DFT results

The reaction Si-Si + HCl → Si-Cl + H-Si of one molecule with one Si-Si bond in a-SiOₓ (x = 1.5, Si44O66 model) (at one 2.3 Å bond picked for a low transition state, with the attacked Si bonded to 2 O and 2 Si, and the leaving Si to 3 O and 1 Si at angles of 107°, 108° and 116° to the bond, in the product) was studied in r2SCAN+rVV10 (remark: the glass is a bond-switching model), where its distance of the leaving Si from the Si under attack equals 3.47 Å, its distance between the attacked Si and the Cl of the molecule equals 2.08 Å, its distance between the Cl of the molecule and the transferred H equals 2.63 Å and its distance between the leaving Si and the transferred H equals 1.45 Å.